Computed values

Pt3Pd3GeSi2 (P-62m), +2.4% biaxial strain in the (0001) plane
functional: PET-OMat-S (machine-learned potential)
volume: 15.3 Å³/atom

orthorhombic Hf3CaBa2O9 (Amm2, orthorhombic), +1.2% uniaxial strain parallel to [100]
functional: PBE
electron effective mass: 0.55 m_e

β-InSe (P63/mmc)
functional: PET-OMAD-S+D3(BJ) (machine-learned potential)
shear modulus (Hill average): 13.60 GPa
Young's modulus (Hill average): 35.93 GPa
elastic constant C11: 63.94 GPa
elastic constant C12: 24.60 GPa
elastic constant C13: 17.12 GPa
elastic constant C33: 56.65 GPa

rhombohedral NiPd (R-3m, rhombohedral), initial structure: CuPt type
functional: LDA
remark: doubtful: it includes the strain energy of another functional's geometry
formation energy: 0.14 eV/atom

Zr3GeO8 (P4/mmm)
functional: r2SCAN
calculated band gap: 0.48 eV

SnSiC2 (P63mc)
functional: PET-OMat-S (machine-learned potential)
lowest optical phonon at the zone centre (negative if imaginary): 83.34 cm⁻¹

rhombohedral GaScN2 (R3m, rhombohedral), keeping the ScInN2 lattice
functional: PBEsol
calculated band gap: 1.17 eV

hexagonal CdTe, under +2.25% shear between [0001] and [1-100]
functional: PBE
mean distance to the nearest neighbour: 2.852 Å
shortest distance from Te to its first shell of neighbours: 2.851 Å
longest distance from Te to its first shell of neighbours: 2.861 Å

NbS2, free-standing 2D crystal
functional: r2SCAN
density of states within about 0.2 eV of the Fermi level: 0.626 states/eV per atom

WSi2O6 (C222)
functional: HSE06
calculated band gap: 1.90 eV

Ni3Al2 (P4/mmm)
functional: r2SCAN
magnetic moment: 0.04 μB/atom

orthorhombic Ru4Mo3Ti (Cmmm, orthorhombic)
functional: BLYP
density of states within about 0.2 eV of the Fermi level: 0.624 states/eV per atom